DFT results

Formula & Case & Method & Remark & C_Q(⁷¹Ga) [MHz] & Asymmetry parameter η of the electric field gradient tensor \\
\hline
amorphous InGaZnO$_4$ (a-InGaZnO$_4$) & Ga atom (bonded to 5 O; 2.33 Å from the defect) at interstitial H (charge -1; as a hydroxyl; nearest metals Ga at 2.3 Å, In at 2.8 Å, In at 2.9 Å, In at 3.2 Å and In at 3.3 Å) & r2SCAN & such values missed their lab check; a learned potential made the glass; it may ionize in a larger cell; metals trap two of the electrons, and in HSE06 such forms are almost never as stable as charge +1 & -12.8 & 0.40 \\